| compound | space group | case | theory | remark | total energy with respect to the Pmm2-ordered phase [meV atom⁻¹] |
|---|---|---|---|---|---|
| ScBa2TaO6 | P4/mmm | P4/mmm order with 67% unlike pairs | DFT-HSE06 | doubtful: it includes the strain energy of another functional's geometry | -37.44 |